Simulation summary

When the (110) surface of Ti5WMn4 (space group P4/mmm) (8.4 Å film) is calculated with r2SCAN meta-GGA (remark: doubtful), the E_surf is 1.79 J/m2.

When the (110) surface plane of Ti2WRu (space group P4/mmm) (6.5 Å film) is calculated with r2SCAN meta-GGA, the E_surf is 2.87 J/m2.

When the (001) surface plane of ZrNbSn (space group I4/mmm) (15.4 Å film) is calculated with rMS-RPBEl (remark: doubtful: it includes the strain energy of another functional's geometry), the E_surf is 1.27 J/m2.

When the (11-20) surface plane of WC-type RuB (8.5 Å film) is calculated with SevenNet-0 (machine-learned potential), the E_surf is 2.42 J/m2.

When the (10-10) surface plane of Co5Pd (space group P-3m1) (4.4 Å film) is calculated with HSE06 hybrid DFT (remark: doubtful: it includes the strain energy of another functional's geometry), the E_surf is 1.75 J/m2.

When the (010) surface plane of ordered Hf0.2Ti0.8N (space group Immm) (4.3 Å film) is calculated with r2SCAN meta-GGA, the E_surf is 1.58 J/m2.

We ran HSE06 hybrid DFT on the (001) surface plane of LaBiO4 (space group C2/c) (6.2 Å film) and found that its E_surf is 0.97 J/m2.

We ran r2SCAN meta-GGA on the (010) surface plane of Mg3Au2Zn4 (space group C2/m) (4.3 Å film) and found that its E_surf is 0.97 J/m2.

We ran DFT (PBEsol) on the (110) surface plane of Hf5VRu4 (space group P4/mmm) (6.8 Å film) (remark: doubtful) and found that its E_surf is 2.44 J/m2.

When the (010) surface plane of Ca2ZrO4 (space group Pbam) (14.7 Å film) is calculated with SCAN+rVV10 (remark: doubtful: it includes the strain energy of another functional's geometry), the E_surf is 1.45 J/m2.

When the (11-20) surface plane of Ga3Al2P2Sb3 (space group R3m) (4.1 Å film) is calculated with DFT-LDA (remark: doubtful: it includes the strain energy of another functional's geometry), the E_surf is 0.57 J/m2.

We ran DFT-LDA on the (100) surface of Cu5Zn2Al (space group I4/mmm) (9.3 Å film) (remark: doubtful: it includes the strain energy of another functional's geometry) and found that its E_surf is 1.78 J/m2.

We ran DFT-LDA on the (110) surface plane of Ca2NH (space group Fd-3m) (8.8 Å film) (remark: doubtful: it includes the strain energy of another functional's geometry) and found that its E_surf is 1.36 J/m2.

We ran r2SCAN meta-GGA on the (11-20) surface of V2AlC (space group R3m) (8.6 Å film) and found that its E_surf is 2.97 J/m2.

When the (110) surface plane of LaYAg2 (space group Fm-3m) (13.0 Å film) is calculated with DFT-LDA (remark: doubtful: it includes the strain energy of another functional's geometry), the E_surf is 1.03 J/m2.

We ran HSE06 hybrid DFT on the (110) surface of wurtzite-derived Mg2SbN3 (space group Cmc21) (15.4 Å film) and found that its E_surf is 1.76 J/m2.